Simulation summary

r2SCAN+U predicts that huntite-type LaFe3(BO3)4 (10-11) (terminated by O over O and Fe, from the bulk band edges) has a valence band maximum below the vacuum level of 7.27 eV.
r2SCAN with HSE06 band edges predicts that nitrogen at the carbon position in 21R-SiC (Wyckoff site 3a, (x, y, z) = (0, 0, 0.13), atomic chemical potentials minimizing the defect formation energy) has an energy of formation for net charge +1 with the electron chemical potential at the VBM of -1.29 eV and an energy of formation for net charge 0 with the electron chemical potential at the VBM of 1.38 eV.
r2SCAN meta-GGA gives a dilute Mn solute in FePd2 (I4/mmm, tetragonal) (remark: it replaces Fe; with a chemical potential of -0.19 eV for the replaced atom) an enthalpy of solution from the pure element of -0.77 eV.
r2SCAN meta-GGA gives a neutral vacancy on the boron sublattice in AlB2-type NbB2 (in the boron-rich limit) a formation energy before relaxation of 0.23 eV and a ΔM_tot of 0.0 μ_B.